{"formula": "C13H16O4S", "sg": "P2_1, No. 4", "xc": "r²SCAN+rVV10 shifted to the HSE06 gap", "direct optical absorption onset E_onset at 1 μm⁻¹ [eV]": 4.83, "calculated onset–gap separation (E_onset − E_gap) [eV]": 0.04, "direct optical absorption onset E_onset at 10 μm⁻¹ [eV]": 4.85, "optical absorption coefficient for vertical transitions at a wavelength of 589 nm [per μm]": 0.00, "ideal PCE at 0.5 μm absorber thickness (direct transitions only) [%]": 0.0}
{"formula": "AlTeBr", "sg": "C2/m", "xc": "r²SCAN+rVV10 shifted to the HSE06 gap", "direct optical absorption onset E_onset at 1 μm⁻¹ [eV]": 3.66, "calculated onset–gap separation (E_onset − E_gap) [eV]": 0.75, "direct optical absorption onset E_onset at 10 μm⁻¹ [eV]": 3.87, "optical absorption coefficient for vertical transitions at a wavelength of 589 nm [per μm]": 0.00, "ideal PCE at 0.5 μm absorber thickness (direct transitions only) [%]": 1.1}
{"formula": "MnTiO3", "sg": "R-3c", "xc": "r²SCAN+U shifted to the HSE06 gap", "direct optical absorption onset E_onset at 1 μm⁻¹ [eV]": 3.31, "calculated onset–gap separation (E_onset − E_gap) [eV]": 0.09, "direct optical absorption onset E_onset at 10 μm⁻¹ [eV]": 3.52, "optical absorption coefficient for vertical transitions at a wavelength of 589 nm [per μm]": 0.00, "ideal PCE at 0.5 μm absorber thickness (direct transitions only) [%]": 2.2}
{"formula": "K3SmDy2S6", "sg": "C2/m, No. 12", "xc": "r²SCAN+rVV10 shifted to the HSE06 gap", "remark": "4f levels left out", "direct optical absorption onset E_onset at 1 μm⁻¹ [eV]": 3.83, "calculated onset–gap separation (E_onset − E_gap) [eV]": 0.64, "direct optical absorption onset E_onset at 10 μm⁻¹ [eV]": 3.93, "optical absorption coefficient for vertical transitions at a wavelength of 589 nm [per μm]": 0.00, "ideal PCE at 0.5 μm absorber thickness (direct transitions only) [%]": 0.2}
{"formula": "C8H9N3", "sg": "P21/c", "xc": "r²SCAN+rVV10 shifted to the HSE06 gap", "direct optical absorption onset E_onset at 1 μm⁻¹ [eV]": 3.82, "calculated onset–gap separation (E_onset − E_gap) [eV]": 0.01, "direct optical absorption onset E_onset at 10 μm⁻¹ [eV]": 3.85, "optical absorption coefficient for vertical transitions at a wavelength of 589 nm [per μm]": 0.00, "ideal PCE at 0.5 μm absorber thickness (direct transitions only) [%]": 0.2}
{"formula": "SiO2", "sg": "Cm, No. 8", "xc": "r²SCAN shifted to the HSE06 gap", "direct optical absorption onset E_onset at 1 μm⁻¹ [eV]": 9.11, "calculated onset–gap separation (E_onset − E_gap) [eV]": 1.70, "direct optical absorption onset E_onset at 10 μm⁻¹ [eV]": 9.43, "optical absorption coefficient for vertical transitions at a wavelength of 589 nm [per μm]": 0.00, "ideal PCE at 0.5 μm absorber thickness (direct transitions only) [%]": 0.0}
{"formula": "NaAgBe2Cl6", "sg": "C2/c, No. 15", "xc": "r²SCAN shifted to the HSE06 gap", "direct optical absorption onset E_onset at 1 μm⁻¹ [eV]": 5.76, "calculated onset–gap separation (E_onset − E_gap) [eV]": 0.54, "direct optical absorption onset E_onset at 10 μm⁻¹ [eV]": 7.08, "optical absorption coefficient for vertical transitions at a wavelength of 589 nm [per μm]": 0.00, "ideal PCE at 0.5 μm absorber thickness (direct transitions only) [%]": 0.0}
{"formula": "BaMgS2", "sg": "Pnma, No. 62", "xc": "r²SCAN+rVV10 shifted to the HSE06 gap", "direct optical absorption onset E_onset at 1 μm⁻¹ [eV]": 4.10, "calculated onset–gap separation (E_onset − E_gap) [eV]": 0.77, "direct optical absorption onset E_onset at 10 μm⁻¹ [eV]": 4.86, "optical absorption coefficient for vertical transitions at a wavelength of 589 nm [per μm]": 0.00, "ideal PCE at 0.5 μm absorber thickness (direct transitions only) [%]": 0.2}
{"formula": "PdNb2O6", "sg": "C2/c, No. 15", "xc": "r²SCAN shifted to the HSE06 gap", "direct optical absorption onset E_onset at 1 μm⁻¹ [eV]": 2.83, "calculated onset–gap separation (E_onset − E_gap) [eV]": 0.21, "direct optical absorption onset E_onset at 10 μm⁻¹ [eV]": 2.97, "optical absorption coefficient for vertical transitions at a wavelength of 589 nm [per μm]": 0.00, "ideal PCE at 0.5 μm absorber thickness (direct transitions only) [%]": 6.3}
{"formula": "Mg2VCl6", "sg": "C2/m", "xc": "r²SCAN+U+rVV10 shifted to the HSE06 gap", "direct optical absorption onset E_onset at 1 μm⁻¹ [eV]": 4.82, "calculated onset–gap separation (E_onset − E_gap) [eV]": 0.20, "direct optical absorption onset E_onset at 10 μm⁻¹ [eV]": 7.15, "optical absorption coefficient for vertical transitions at a wavelength of 589 nm [per μm]": 0.00, "ideal PCE at 0.5 μm absorber thickness (direct transitions only) [%]": 0.0}
{"formula": "YSbO4", "sg": "P21/c", "xc": "r²SCAN shifted to the HSE06 gap", "direct optical absorption onset E_onset at 1 μm⁻¹ [eV]": 4.54, "calculated onset–gap separation (E_onset − E_gap) [eV]": 0.18, "direct optical absorption onset E_onset at 10 μm⁻¹ [eV]": 5.44, "optical absorption coefficient for vertical transitions at a wavelength of 589 nm [per μm]": 0.00, "ideal PCE at 0.5 μm absorber thickness (direct transitions only) [%]": 0.0}
{"formula": "Bi2MgF12", "sg": "P-1, No. 2", "xc": "r²SCAN+rVV10 shifted to the HSE06 gap", "direct optical absorption onset E_onset at 1 μm⁻¹ [eV]": 4.63, "calculated onset–gap separation (E_onset − E_gap) [eV]": 0.04, "direct optical absorption onset E_onset at 10 μm⁻¹ [eV]": 5.01, "optical absorption coefficient for vertical transitions at a wavelength of 589 nm [per μm]": 0.00, "ideal PCE at 0.5 μm absorber thickness (direct transitions only) [%]": 0.0}
{"formula": "H3SI", "sg": "R3m, No. 160", "xc": "r²SCAN+rVV10 shifted to the HSE06 gap", "direct optical absorption onset E_onset at 1 μm⁻¹ [eV]": 4.80, "calculated onset–gap separation (E_onset − E_gap) [eV]": 0.05, "direct optical absorption onset E_onset at 10 μm⁻¹ [eV]": 4.93, "optical absorption coefficient for vertical transitions at a wavelength of 589 nm [per μm]": 0.00, "ideal PCE at 0.5 μm absorber thickness (direct transitions only) [%]": 0.0}
{"formula": "Rb2KCl3", "sg": "Immm, No. 71", "xc": "r²SCAN+rVV10 shifted to the HSE06 gap", "direct optical absorption onset E_onset at 1 μm⁻¹ [eV]": 6.42, "calculated onset–gap separation (E_onset − E_gap) [eV]": 0.02, "direct optical absorption onset E_onset at 10 μm⁻¹ [eV]": 7.18, "optical absorption coefficient for vertical transitions at a wavelength of 589 nm [per μm]": 0.00, "ideal PCE at 0.5 μm absorber thickness (direct transitions only) [%]": 0.0}
{"formula": "K3GeO3(NH2)", "sg": "P-1", "xc": "r²SCAN shifted to the HSE06 gap", "direct optical absorption onset E_onset at 1 μm⁻¹ [eV]": 5.38, "calculated onset–gap separation (E_onset − E_gap) [eV]": 0.37, "direct optical absorption onset E_onset at 10 μm⁻¹ [eV]": 5.97, "optical absorption coefficient for vertical transitions at a wavelength of 589 nm [per μm]": 0.00, "ideal PCE at 0.5 μm absorber thickness (direct transitions only) [%]": 0.0}
{"formula": "Pb5Ga3F19", "sg": "I4cm", "xc": "r²SCAN shifted to the HSE06 gap+SOC", "direct optical absorption onset E_onset at 1 μm⁻¹ [eV]": 5.92, "calculated onset–gap separation (E_onset − E_gap) [eV]": 0.13, "direct optical absorption onset E_onset at 10 μm⁻¹ [eV]": 6.39, "optical absorption coefficient for vertical transitions at a wavelength of 589 nm [per μm]": 0.00, "ideal PCE at 0.5 μm absorber thickness (direct transitions only) [%]": 0.0}
{"formula": "KNaPb2Br6", "sg": "R3, No. 146", "xc": "r²SCAN+rVV10 shifted to the HSE06 gap", "direct optical absorption onset E_onset at 1 μm⁻¹ [eV]": 3.54, "calculated onset–gap separation (E_onset − E_gap) [eV]": 0.05, "direct optical absorption onset E_onset at 10 μm⁻¹ [eV]": 3.91, "optical absorption coefficient for vertical transitions at a wavelength of 589 nm [per μm]": 0.00, "ideal PCE at 0.5 μm absorber thickness (direct transitions only) [%]": 1.0}
{"formula": "C16H13N3S2", "sg": "P2_1, No. 4", "xc": "r²SCAN+rVV10 shifted to the HSE06 gap", "direct optical absorption onset E_onset at 1 μm⁻¹ [eV]": 4.17, "calculated onset–gap separation (E_onset − E_gap) [eV]": 0.21, "direct optical absorption onset E_onset at 10 μm⁻¹ [eV]": 4.38, "optical absorption coefficient for vertical transitions at a wavelength of 589 nm [per μm]": 0.00, "ideal PCE at 0.5 μm absorber thickness (direct transitions only) [%]": 0.0}
{"formula": "AlVO4", "sg": "P63mc", "xc": "r²SCAN shifted to the HSE06 gap", "direct optical absorption onset E_onset at 1 μm⁻¹ [eV]": 4.96, "calculated onset–gap separation (E_onset − E_gap) [eV]": 0.00, "direct optical absorption onset E_onset at 10 μm⁻¹ [eV]": 5.09, "optical absorption coefficient for vertical transitions at a wavelength of 589 nm [per μm]": 0.00, "ideal PCE at 0.5 μm absorber thickness (direct transitions only) [%]": 0.0}
{"formula": "Tl2IF5", "sg": "P-1, No. 2", "xc": "r²SCAN+rVV10 shifted to the HSE06 gap", "direct optical absorption onset E_onset at 1 μm⁻¹ [eV]": 3.65, "calculated onset–gap separation (E_onset − E_gap) [eV]": 0.31, "direct optical absorption onset E_onset at 10 μm⁻¹ [eV]": 3.93, "optical absorption coefficient for vertical transitions at a wavelength of 589 nm [per μm]": 0.00, "ideal PCE at 0.5 μm absorber thickness (direct transitions only) [%]": 0.6}
{"formula": "ZnInCl3", "sg": "Cc", "xc": "r²SCAN+rVV10 shifted to the HSE06 gap", "direct optical absorption onset E_onset at 1 μm⁻¹ [eV]": 4.45, "calculated onset–gap separation (E_onset − E_gap) [eV]": 0.06, "direct optical absorption onset E_onset at 10 μm⁻¹ [eV]": 4.55, "optical absorption coefficient for vertical transitions at a wavelength of 589 nm [per μm]": 0.00, "ideal PCE at 0.5 μm absorber thickness (direct transitions only) [%]": 0.0}
{"formula": "TlCr3O8", "sg": "C2/m, No. 12", "xc": "r²SCAN+U shifted to the HSE06 gap", "direct optical absorption onset E_onset at 1 μm⁻¹ [eV]": 3.10, "calculated onset–gap separation (E_onset − E_gap) [eV]": 0.08, "direct optical absorption onset E_onset at 10 μm⁻¹ [eV]": 3.24, "optical absorption coefficient for vertical transitions at a wavelength of 589 nm [per μm]": 0.00, "ideal PCE at 0.5 μm absorber thickness (direct transitions only) [%]": 3.4}
{"formula": "SrGaO2Cl", "sg": "C2/m, No. 12", "xc": "r²SCAN shifted to the HSE06 gap", "direct optical absorption onset E_onset at 1 μm⁻¹ [eV]": 5.56, "calculated onset–gap separation (E_onset − E_gap) [eV]": 0.46, "direct optical absorption onset E_onset at 10 μm⁻¹ [eV]": 6.00, "optical absorption coefficient for vertical transitions at a wavelength of 589 nm [per μm]": 0.00, "ideal PCE at 0.5 μm absorber thickness (direct transitions only) [%]": 0.0}
{"formula": "RbBiNb2O7", "sg": "Pmc21", "xc": "r²SCAN shifted to the HSE06 gap", "direct optical absorption onset E_onset at 1 μm⁻¹ [eV]": 4.37, "calculated onset–gap separation (E_onset − E_gap) [eV]": 0.48, "direct optical absorption onset E_onset at 10 μm⁻¹ [eV]": 4.76, "optical absorption coefficient for vertical transitions at a wavelength of 589 nm [per μm]": 0.00, "ideal PCE at 0.5 μm absorber thickness (direct transitions only) [%]": 0.0}